Simulation summary

tetragonal P42/nmc phase of HfO2 with Al (12.5% of cation sites) and Si (6.25% of cation sites), charge-balanced by vacancies on 3.12% of the O sublattice, 0 GPa, Hf26Al4Si2O62 quasirandom supercell, single configuration; r2SCAN+rVV10 (remark: the tetragonal cell is distorted, and is tetragonal only on average); mean Born dynamical charge of Al 3.17 e; mean Born dynamical charge of Hf 5.08 e; mean Born dynamical charge of Si 3.65 e; mean Born dynamical charge of O -2.45 e
wurtzite AlN doped with 50% Lu on the cation sites, 0 GPa, Al24Lu24N48 quasirandom supercell, single configuration; r2SCAN+rVV10; mean Born effective charge of aluminum at right angles to the c axis 2.68 e; average cc component of the Born effective charge tensor of Al 2.80 e; mean Born effective charge of lutetium at right angles to the c axis 2.85 e; average cc component of the Born effective charge tensor of Lu 3.20 e; mean Born effective charge of nitrogen at right angles to the c axis -2.77 e; average cc component of the Born effective charge tensor of N -3.00 e
P42/nmc tetragonal Hf0.5Zr0.5O2, Al on 12.5% of cation sites, compensating O vacancies on 3.12% of O sites, epitaxial constraint: polar phase (001), biaxial strain 0%, orientation of lowest energy for this phase, 1 SQS, Hf14Zr14Al4O62; r2SCAN+rVV10 (remark: the tetragonal cell is distorted, and is tetragonal only on average); mean Born dynamical charge of Al 3.17 e; mean Born dynamical charge of Hf 5.15 e; mean Born dynamical charge of Zr 5.23 e; mean Born dynamical charge of O -2.55 e
wurtzite AlN doped with 16.7% Lu on the cation sites, (0001) film, 0% biaxial strain, one Al40Lu8N48 SQS; r2SCAN+rVV10; mean Born effective charge of aluminum at right angles to the c axis 2.58 e; average cc component of the Born effective charge tensor of Al 2.71 e; mean Born effective charge of lutetium at right angles to the c axis 2.84 e; average cc component of the Born effective charge tensor of Lu 3.16 e; mean Born effective charge of nitrogen at right angles to the c axis -2.63 e; average cc component of the Born effective charge tensor of N -2.79 e
wurtzite AlN doped with 50% Sc on the cation sites, (0001) film, -2% biaxial strain, one Al24Sc24N48 SQS; r2SCAN+rVV10; mean Born effective charge of aluminum at right angles to the c axis 2.69 e; average cc component of the Born effective charge tensor of Al 2.81 e; mean Born effective charge of scandium at right angles to the c axis 3.04 e; average cc component of the Born effective charge tensor of Sc 3.23 e; mean Born effective charge of nitrogen at right angles to the c axis -2.86 e; average cc component of the Born effective charge tensor of N -3.02 e
wurtzite Al0.75Sc0.25N with Ca on 8.33% of the cation sites and Zr on 8.33% of the cation sites, stress-free, one quasi-random Al28Sc12Zr4Ca4N48 cell; r2SCAN+rVV10; mean Born effective charge of aluminum at right angles to the c axis 2.65 e; average cc component of the Born effective charge tensor of Al 2.77 e; mean Born effective charge of zirconium at right angles to the c axis 3.82 e; average cc component of the Born effective charge tensor of Zr 4.27 e; mean Born effective charge of scandium at right angles to the c axis 3.03 e; average cc component of the Born effective charge tensor of Sc 3.32 e
monoclinic (P21/c) Hf0.5Zr0.5O2 with Al on 12.5% of the cation sites, Ge on 6.25% of the cation sites and compensating vacancies on 3.12% of the O sites, stress-free, one quasi-random Hf13Zr13Al4Ge2O62 cell; r2SCAN+rVV10; mean Born dynamical charge of Al 3.30 e; mean Born dynamical charge of Hf 5.09 e; mean Born dynamical charge of Zr 5.13 e; mean Born dynamical charge of Ge 4.11 e; mean Born dynamical charge of O -2.49 e
monoclinic (P21/c) ZrO2 with Al on 12.5% of the cation sites and compensating vacancies on 3.12% of the O sites, with the dopants filling adjacent cation planes in turn, normal to the polar phase's a axis, stress-free, Zr28Al4O62 cell; r2SCAN+rVV10; mean Born dynamical charge of Al 3.34 e; mean Born dynamical charge of Zr 5.19 e; mean Born dynamical charge of O -2.56 e